atomically adsorbed bromine on Ta-covered Al₃Ta(110) (Al-terminated, initial Ta coverage 17.9 per nm²), cell cross-section 1.4 nm^2 by rev-vdW-DF2 => shortest bond from adsorbate Br to surface Ta 2.72 Å